Simulation summary

According to DFT (LDA), cubic HgPtNbLi (F$\bar{4}$3m) has a single-crystal elastic constant C44 of 100.7 GPa, a Poisson's ratio (Voigt–Reuss–Hill average) of 0.350, a longitudinal acoustic velocity (polycrystalline average) of 4.348 km s⁻¹, an isotropic aggregate V$_S$ of 2.091 km s⁻¹ and a Debye characteristic temperature from elastic data of 281.6 K.
According to HSEsol, Ir2CuAl (Fm-3m) has a single-crystal elastic constant C44 of 160.8 GPa, a Poisson's ratio (Voigt–Reuss–Hill average) of 0.295, a longitudinal acoustic velocity (polycrystalline average) of 5.332 km s⁻¹, an isotropic aggregate V$_S$ of 2.873 km s⁻¹ and a Debye characteristic temperature from elastic data of 407.6 K.
According to PET-OMat-S (machine-learned potential), BeZn4SSe4 (R3m) has a single-crystal elastic constant C44 of 27.70 GPa, a Poisson's ratio (Voigt–Reuss–Hill average) of 0.281, a longitudinal acoustic velocity (polycrystalline average) of 4.660 km s⁻¹, an isotropic aggregate V$_S$ of 2.573 km s⁻¹ and a Debye characteristic temperature from elastic data of 306.2 K.
According to PET-OMAD-S (machine-learned potential), rhombohedral LaRbO$_2$ (R$\bar{3}$m) has a single-crystal elastic constant C44 of 36.94 GPa, a Poisson's ratio (Voigt–Reuss–Hill average) of 0.224, a longitudinal acoustic velocity (polycrystalline average) of 5.518 km s⁻¹, an isotropic aggregate V$_S$ of 3.292 km s⁻¹ and a Debye characteristic temperature from elastic data of 405.1 K.
At the PET-OMAD-S (machine-learned potential) level, tetragonal ordered W$_{0.5}$Mo$_{2.5}$Nb (I4/mmm) shows a single-crystal elastic constant C44 of 68.84 GPa, a Poisson's ratio (Voigt–Reuss–Hill average) of 0.340, a longitudinal acoustic velocity (polycrystalline average) of 5.626 km s⁻¹, an isotropic aggregate V$_S$ of 2.773 km s⁻¹ and a Debye characteristic temperature from elastic data of 369.1 K.
According to PET-OMat-S+D3(BJ) (machine-learned potential), tetragonal Ga$_4$BSb$_5$ (I$\bar{4}$m2) has a single-crystal elastic constant C44 of 40.27 GPa, a Poisson's ratio (Voigt–Reuss–Hill average) of 0.268, a Vickers hardness predicted by an empirical model of 4.857 GPa, a longitudinal acoustic velocity (polycrystalline average) of 4.231 km s⁻¹, an isotropic aggregate V$_S$ of 2.384 km s⁻¹ and a Debye characteristic temperature from elastic data of 265.3 K.
According to PET-OMat-S (machine-learned potential), tetragonal AlGa$_2$BN$_4$ (P$\bar{4}$2m) has a single-crystal elastic constant C44 of 178.9 GPa, a Poisson's ratio (Voigt–Reuss–Hill average) of 0.228, a Vickers hardness predicted by an empirical model of 21.01 GPa, a longitudinal acoustic velocity (polycrystalline average) of 8.951 km s⁻¹, an isotropic aggregate V$_S$ of 5.315 km s⁻¹ and a Debye characteristic temperature from elastic data of 818.0 K.
According to HSE03, cubic SnMgPd (F$\bar{4}$3m) has a single-crystal elastic constant C44 of 28.26 GPa, a Poisson's ratio (Voigt–Reuss–Hill average) of 0.347, a longitudinal acoustic velocity (polycrystalline average) of 4.277 km s⁻¹, an isotropic aggregate V$_S$ of 2.072 km s⁻¹ and a Debye characteristic temperature from elastic data of 251.6 K.
According to PET-OMat-S (machine-learned potential), rhombohedral Al$_4$BAs$_5$ (R3m) has a single-crystal elastic constant C44 of 37.92 GPa, a Poisson's ratio (Voigt–Reuss–Hill average) of 0.257, a Vickers hardness predicted by an empirical model of 6.352 GPa, a longitudinal acoustic velocity (polycrystalline average) of 5.834 km s⁻¹, an isotropic aggregate V$_S$ of 3.338 km s⁻¹ and a Debye characteristic temperature from elastic data of 395.9 K.
According to PET-OMat-S (machine-learned potential), rhombohedral VTi$_3$C$_3$N (R3m) has a single-crystal elastic constant C44 of 188.3 GPa, a Poisson's ratio (Voigt–Reuss–Hill average) of 0.226, a longitudinal acoustic velocity (polycrystalline average) of 9.706 km s⁻¹, an isotropic aggregate V$_S$ of 5.778 km s⁻¹ and a Debye characteristic temperature from elastic data of 891.8 K.
According to PET-MAD-S 1.6 (machine-learned potential), rhombohedral InY$_2$Se (R$\bar{3}$m) has a single-crystal elastic constant C44 of 56.87 GPa, a Poisson's ratio (Voigt–Reuss–Hill average) of 0.312, a longitudinal acoustic velocity (polycrystalline average) of 4.163 km s⁻¹, an isotropic aggregate V$_S$ of 2.175 km s⁻¹ and a Debye characteristic temperature from elastic data of 242.4 K.
According to MACE-MPA-0 (machine-learned potential), trigonal Sn$_2$Ir$_2$Cd (P$\bar{3}$m1) has a single-crystal elastic constant C44 of 41.19 GPa, a Poisson's ratio (Voigt–Reuss–Hill average) of 0.338, a longitudinal acoustic velocity (polycrystalline average) of 3.717 km s⁻¹, an isotropic aggregate V$_S$ of 1.840 km s⁻¹ and a Debye characteristic temperature from elastic data of 226.8 K.
At the PET-OMat-S (machine-learned potential) level, tetragonal Mo$_3$TaHf$_2$ (P4mm) shows a single-crystal elastic constant C44 of 39.39 GPa, a Poisson's ratio (Voigt–Reuss–Hill average) of 0.357, a longitudinal acoustic velocity (polycrystalline average) of 4.332 km s⁻¹, an isotropic aggregate V$_S$ of 2.045 km s⁻¹ and a Debye characteristic temperature from elastic data of 261.8 K.
According to DFT (r2SCAN), rhombohedral SbInSe$_3$ (R3c) has a single-crystal elastic constant C44 of 4.04 GPa.
According to hybrid DFT (HSE06), cubic InIrHfMg (F$\bar{4}$3m) has a single-crystal elastic constant C44 of 66.97 GPa and a Poisson's ratio (Voigt–Reuss–Hill average) of 0.378.
According to Stillinger-Weber (force field), rhombohedral ordered HgSe$_{0.4}$Te$_{0.6}$ (R3m) has a single-crystal elastic constant C44 of 14.21 GPa, a Poisson's ratio (Voigt–Reuss–Hill average) of 0.345, a longitudinal acoustic velocity (polycrystalline average) of 2.856 km s⁻¹, an isotropic aggregate V$_S$ of 1.388 km s⁻¹ and a Debye characteristic temperature from elastic data of 147.2 K.
According to PET-OMAD-S+D3(BJ) (machine-learned potential), tetragonal Ca$_2$SrNAs (P4/mmm) has a single-crystal elastic constant C44 of 43.63 GPa, a Poisson's ratio (Voigt–Reuss–Hill average) of 0.171, a longitudinal acoustic velocity (polycrystalline average) of 5.930 km s⁻¹, an isotropic aggregate V$_S$ of 3.737 km s⁻¹ and a Debye characteristic temperature from elastic data of 440.4 K.
According to PET-OMat-S (machine-learned potential), LaCo2SnSi (I4mm) has a single-crystal elastic constant C44 of 70.04 GPa, a Poisson's ratio (Voigt–Reuss–Hill average) of 0.283, a longitudinal acoustic velocity (polycrystalline average) of 4.695 km s⁻¹, an isotropic aggregate V$_S$ of 2.582 km s⁻¹ and a Debye characteristic temperature from elastic data of 324.4 K.
At the PET-OMat-S (machine-learned potential) level, tetragonal Ag$_2$ZrSr (P4/mmm) shows a single-crystal elastic constant C44 of 21.50 GPa and a Poisson's ratio (Voigt–Reuss–Hill average) of 0.322.
According to DFT (LDA), In2Al2AsBi3 (P-4m2) has a single-crystal elastic constant C44 of 25.76 GPa, a Poisson's ratio (Voigt–Reuss–Hill average) of 0.319, a longitudinal acoustic velocity (polycrystalline average) of 3.357 km s⁻¹, an isotropic aggregate V$_S$ of 1.732 km s⁻¹ and a Debye characteristic temperature from elastic data of 183.7 K.
At the MACE-MPA-0 (machine-learned potential) level, tetragonal Ni$_2$AgTa (I4/mmm) shows a single-crystal elastic constant C44 of 116.1 GPa, a Poisson's ratio (Voigt–Reuss–Hill average) of 0.344, a longitudinal acoustic velocity (polycrystalline average) of 4.835 km s⁻¹, an isotropic aggregate V$_S$ of 2.361 km s⁻¹ and a Debye characteristic temperature from elastic data of 325.8 K.
According to DFT (r2SCAN), tetragonal InHg$_2$AgTe$_4$ (I$\bar{4}$2m) has a single-crystal elastic constant C44 of 20.25 GPa, a Poisson's ratio (Voigt–Reuss–Hill average) of 0.346, a longitudinal acoustic velocity (polycrystalline average) of 2.970 km s⁻¹, an isotropic aggregate V$_S$ of 1.439 km s⁻¹ and a Debye characteristic temperature from elastic data of 147.5 K.
According to MACE-MPA-0+D3(BJ) (machine-learned potential), hexagonal AlYCO (P6$_3$mc) has a single-crystal elastic constant C44 of 98.13 GPa, a Poisson's ratio (Voigt–Reuss–Hill average) of 0.251, a longitudinal acoustic velocity (polycrystalline average) of 7.917 km s⁻¹, an isotropic aggregate V$_S$ of 4.568 km s⁻¹ and a Debye characteristic temperature from elastic data of 636.8 K.
At the PET-OMat-S (machine-learned potential) level, tetragonal PbNb$_2$ (I4/mmm) shows a single-crystal elastic constant C44 of 69.84 GPa, a Poisson's ratio (Voigt–Reuss–Hill average) of 0.296, a longitudinal acoustic velocity (polycrystalline average) of 4.444 km s⁻¹, an isotropic aggregate V$_S$ of 2.392 km s⁻¹ and a Debye characteristic temperature from elastic data of 291.4 K.
According to MACE-MPA-0 (machine-learned potential), hexagonal Ni$_2$Nb (P6/mmm) has a single-crystal elastic constant C44 of 47.07 GPa, a Poisson's ratio (Voigt–Reuss–Hill average) of 0.357, a longitudinal acoustic velocity (polycrystalline average) of 5.846 km s⁻¹, an isotropic aggregate V$_S$ of 2.758 km s⁻¹ and a Debye characteristic temperature from elastic data of 390.8 K.
According to PET-OMAD-S+D3(BJ) (machine-learned potential), rhombohedral ZnCaAsCl (R$\bar{3}$m) has a single-crystal elastic constant C44 of 21.93 GPa and a Poisson's ratio (Voigt–Reuss–Hill average) of 0.252.
According to DFT (PBEsol), Ga4Al2Sb3P3 (P3m1) has a single-crystal elastic constant C44 of 28.26 GPa, a Poisson's ratio (Voigt–Reuss–Hill average) of 0.261, a Vickers hardness predicted by an empirical model of 5.406 GPa, a longitudinal acoustic velocity (polycrystalline average) of 4.961 km s⁻¹, an isotropic aggregate V$_S$ of 2.823 km s⁻¹ and a Debye characteristic temperature from elastic data of 322.2 K.
According to PET-OMat-S (machine-learned potential), tetragonal PdV$_2$ (P4/nmm) has a single-crystal elastic constant C44 of 48.01 GPa, a Poisson's ratio (Voigt–Reuss–Hill average) of 0.382, a longitudinal acoustic velocity (polycrystalline average) of 5.332 km s⁻¹, an isotropic aggregate V$_S$ of 2.333 km s⁻¹ and a Debye characteristic temperature from elastic data of 324.7 K.
At the SevenNet-l3i5 (machine-learned potential) level, trigonal VNiInBr$_6$ (P312) (remark: not the ground state; doubtful: it relaxed to a cell whose proportions differ from the given one's by over 8%) shows a single-crystal elastic constant C44 of 8.23 GPa, a Poisson's ratio (Voigt–Reuss–Hill average) of 0.258, a longitudinal acoustic velocity (polycrystalline average) of 2.601 km s⁻¹, an isotropic aggregate V$_S$ of 1.487 km s⁻¹ and a Debye characteristic temperature from elastic data of 159.7 K.
According to PET-OMAD-S (machine-learned potential), tetragonal Al$_5$RuTi (P4/mmm) has a single-crystal elastic constant C44 of 73.22 GPa, a Poisson's ratio (Voigt–Reuss–Hill average) of 0.264, a longitudinal acoustic velocity (polycrystalline average) of 6.816 km s⁻¹, an isotropic aggregate V$_S$ of 3.861 km s⁻¹ and a Debye characteristic temperature from elastic data of 508.4 K.
According to PET-OMAD-S (machine-learned potential), trigonal ScLiTe$_2$ (P$\bar{3}$m1) has a single-crystal elastic constant C44 of 26.79 GPa, a Poisson's ratio (Voigt–Reuss–Hill average) of 0.186, a longitudinal acoustic velocity (polycrystalline average) of 3.648 km s⁻¹, an isotropic aggregate V$_S$ of 2.266 km s⁻¹ and a Debye characteristic temperature from elastic data of 255.5 K.
According to EAM (force field), MoAu2Cu (P4/mmm) has a single-crystal elastic constant C44 of 53.53 GPa, a Poisson's ratio (Voigt–Reuss–Hill average) of 0.392, a longitudinal acoustic velocity (polycrystalline average) of 3.630 km s⁻¹, an isotropic aggregate V$_S$ of 1.531 km s⁻¹ and a Debye characteristic temperature from elastic data of 204.6 K.